Calculated properties

wurtzite AlN (P6₃mc), Na-for-Al substitution, M_tot = 3 μ_B at q = +1, M_tot = 2 μ_B at q = 0 by HSE06 (remark: the spin is unsure; such values missed their lab check) → Franck–Condon relaxation energy in charge state +1 after a vertical transition from charge state 0 0.59 eV, Huang–Rhys factor on the q = +1 potential energy surface, starting from the q = 0 structure 9.6, effective vibrational energy ħΩ of the charge +1 state along the +1/0 configuration coordinate 50 meV, Franck–Condon relaxation energy in charge state 0 after a vertical transition from charge state +1 0.56 eV, Huang–Rhys factor on the q = 0 potential energy surface, starting from the q = +1 structure 8.4, effective vibrational energy ħΩ of the charge 0 state along the +1/0 configuration coordinate 55 meV
HfZrO4 (Pc), interstitial N, net spin 0 μB at charge +5 and 1 μB at charge +4, in a metastable form at charge +4 by HISS (remark: one charge is never the lowest (negative U); an unsure charge correction; a lower structure may be missing; such values missed their lab check) → Franck–Condon relaxation energy in charge state +5 after a vertical transition from charge state +4 2.04 eV, Franck–Condon relaxation energy in charge state +4 after a vertical transition from charge state +5 4.41 eV